Simulation summary

## rhombohedral HfO6V3 (No. 148), -0.8% biaxial strain parallel to (0001)
HSE06 hybrid DFT results
computed band gap: 2.37 eV

## trigonal Al2Cd2S4Se (No. 164)
vdW-DF-cx results
computed band gap: 0.50 eV

## rhombohedral AsHSr (No. 160), -0.75% biaxial strain parallel to (0001)
B1WC results
computed band gap: 1.37 eV

## ScZrP2 (Fd-3m)
AM05 results
computed band gap: 0.00 eV

## hexagonal titanium(IV) carbide (No. 194)
HSE06 hybrid DFT results
computed band gap: 0.00 eV

## orthorhombic Ba4Pd (No. 43)
r2SCAN meta-GGA results
computed band gap: 0.00 eV

## cyclohexasulfur (elemental sulfur), -2.25% biaxial (11-20) strain at constant perpendicular cell length
HSE06+D3 results
computed band gap: 3.34 eV
experiment: unstrained S (Fddd): band gap = 2.6 eV (300 K)

## cubic ordered Zr0.75Ti0.25O2 (No. 215)
HSE06 hybrid DFT results
computed band gap: 5.21 eV

## GePb2 (P-3m1)
DFT (PBEsol) results
computed band gap: 0.00 eV

## Rb2TlPO4 (Imm2)
GW (G₀W₀@r2SCAN) results
computed band gap: 5.79 eV

## orthorhombic Bi2CdCsMgNa (No. 25)
r2SCAN+SOC results
computed band gap: 0.00 eV

## tetragonal ordered Si0.5Ge0.5S2 (No. 82), -3% biaxial (100) strain at constant perpendicular cell length
HSE06 hybrid DFT results
computed band gap: 3.62 eV